DFT results

famatinite Cu3SbS4 (space group I-42m), +0.5% uniaxial strain along [001] by PET-OMAD-S (machine-learned potential) → ΔE vs. the undeformed cell 0.054 meV/atom, uniaxial stress (+ tensile, − compressive) 0.182 GPa
Pb4Cd2Te5Se (space group C2/m), -3% biaxial strain in the (001) plane, other dimensions held by r²SCAN → ΔE vs. the undeformed cell 19.14 meV/atom, avg. in-plane stress (+ = tension) -3.434 GPa
InGa4P4Sb (space group Imm2), +2% biaxial strain in the (001) plane by r²SCAN → ΔE vs. the undeformed cell 6.764 meV/atom, avg. in-plane stress (+ = tension) 2.345 GPa
tetragonal Cu5 Ta3 (space group P4/mmm, no. 123), under biaxial strain of +2.4% in the (001) plane, other dimensions fixed by MACE-MPA-0 (machine-learned potential) → ΔE vs. the undeformed cell 16.07 meV/atom, avg. in-plane stress (+ = tension) 7.131 GPa
monoclinic Al1 Mg2 Na1 S3 Se1 (space group Cm, no. 8), (010) plane strained biaxially by +2% by PBEsol → ΔE vs. the undeformed cell 2.508 meV/atom, avg. in-plane stress (+ = tension) 0.963 GPa
orthorhombic Al8 Co1 Cu4 Rh3 (space group Imm2, no. 44), (001) plane strained biaxially by +0.75% by PET-OMat-S (machine-learned potential) → ΔE vs. the undeformed cell 1.484 meV/atom, avg. in-plane stress (+ = tension) 2.357 GPa
hexagonal Co6 Ge6 Ti1 (space group P6/mmm, no. 191), ε_[11-20] = -3%, uniaxial by MACE-MPA-0 (machine-learned potential) → ΔE vs. the undeformed cell 9.138 meV/atom, uniaxial stress (+ tensile, − compressive) -7.499 GPa
trigonal F6 Ge1 K2 (space group P-3m1, no. 164), (0001) plane strained biaxially by +1.2% by MACE-MPA-0 (machine-learned potential) → ΔE vs. the undeformed cell 0.730 meV/atom, avg. in-plane stress (+ = tension) 0.628 GPa
monoclinic Al2 Co3 Ga1 In1 (space group C2/m, no. 12), (001) plane strained biaxially by -1.5% by PET-OMat-S (machine-learned potential) → ΔE vs. the undeformed cell 5.567 meV/atom, avg. in-plane stress (+ = tension) -4.396 GPa
Ruddlesden-Popper Sr2TiO4 (space group I4/mmm), +0.5% biaxial strain in the (001) plane by rigid-ion Morse (force field) → ΔE vs. the undeformed cell 0.409 meV/atom, avg. in-plane stress (+ = tension) 0.933 GPa
trigonal ordered W0.5Mo0.5Se0.75Te1.25 (space group P3m1, no. 156), (0001) plane strained biaxially by -4.5% by r2SCAN+rVV10 (remark: doubtful: two programs disagree under rev-vdW-DF2) → ΔE vs. the undeformed cell 60.27 meV/atom
orthorhombic ordered K0.5Na0.5TaO3 (space group Amm2, no. 38), under biaxial strain of +3% in the (100) plane, other dimensions fixed by PBEsol → ΔE vs. the undeformed cell 24.52 meV/atom, avg. in-plane stress (+ = tension) 9.063 GPa